B3LYP-D4/C-PCM with 12 explicit outer waters predicts that [TeO(C2H3O2)2(OH)3]⁻(aq) (octahedral, singlet, ligand bound by 2 carboxyl O; ligand, in any protonation state: acetate) has an average Te–O(carboxyl) bond length of 2.109 Å, an average Te=O bond length of 1.852 Å, a ⟨r(Te–OOH)⟩ of 1.962 Å, a number of hydrogen bonds donated to outer-sphere water molecules of 1 and a number of solute–outer water hydrogen bonds with the solute as acceptor of 7.